- O adatom on clean Pt(111), coverage of 0.94 × 10¹⁴ cm⁻²: r2SCAN+rVV10 (remark: the program warned about an electronic state) shortest bond from adsorbate O to surface Pt 2.02 Å